Computed values

DFT-r2SCAN gives the orthorhombic Fe2MoB4(001) surface in Immm (6.3-Å-thick slab) (remark: doubtful: it includes the strain energy of another functional's geometry) a surface energy of 2.06 J m-2. DFT-PBE gives the monoclinic ordered Ta0.5Nb0.5Al3(010) surface in C2/m (3.9-Å-thick slab) a density of states within about 0.2 eV of the Fermi energy of 0.913 states/eV per atom. DFT-PBEsol gives a 2D form of VWS4 a density of states within about 0.4 eV of the Fermi energy of 0.472 states/eV per atom. DFT-PBEsol predicts that the (110) surface of Sc3Ga2N5 in I4/mmm (8.8 Å film) has a surface energy of 1.09 J m-2. DFT-PBE gives the FeB-type TiSi(100) surface (9.8-Å-thick slab) a density of states within about 0.2 eV of the Fermi energy of 0.573 states/eV per atom. DFT-PBEsol predicts that HfTi3O8 in C2/m has a lattice parameter a of 9.270 angstrom, a b-axis length of 6.028 angstrom and a lattice parameter c of 4.654 angstrom. MACE-MPA-0 (machine-learned potential) gives monoclinic HgPd2Pt in C2/m a min. optical phonon freq. at Γ (imag. as negative) of 74.00 1/cm. DFT-PBE gives HfSiC2 in Cm (under -1.5% of biaxial strain in the (11-20) plane (on the ordered crystal's own axes)) a lattice parameter a of 5.685 angstrom, a b-axis length of 3.370 angstrom and a lattice parameter c of 10.87 angstrom.